[r2SCAN meta-GGA] Si (Fd-3m) substitutionally doped with 1.5×10²¹ cm⁻³ B (3.12 at.%), periodic array of neutral dopants, at the undoped r2SCAN lattice, no spin-orbit coupling (remark: not checked against measurements): band velocity relative to the undoped band's (corrected for the array's band folding, at the Fermi surface) = 1, spectral weight kept by the unfolded band (at the Fermi surface) = 99 %, share of the band on B (at the Fermi surface) = 4.1 %, share of the band on the replaced atom before doping (at the Fermi surface) = 3.1 %
[RPA on r2SCAN's orbitals] an extra Li atom in amorphous Al2O3, charge +1, mean over cells (remark: not checked against measurements; a learned potential made the glass; from 1 of 4 cells): change from r2SCAN in the barrier to migrate 10 Å from its lowest site = 0.03 eV
[r2SCAN+rVV10] one Bi adatom on free-standing monolayer h-BN with a four-atom hole (one N and its three neighbours) whose 6 rim atoms are replaced by O, where it lands, in a periodic sheet of 68 atoms: highest filled level relative to the vacuum (on the atom's side) = -4.80 eV, lowest empty level relative to the vacuum (on the atom's side) = -2.38 eV
[r2SCAN meta-GGA] baddeleyite-type HfO2, Na_Hf, net spin 0 μB at charge -1 and 1 μB at charge -2 (remark: one charge is never the lowest (negative U)): mass-weighted displacement ΔQ between the charge states (-1/-2) = 7.09 amu^½ Å, largest displacement of an atom between the charge states (-1/-2) = 1.50 Å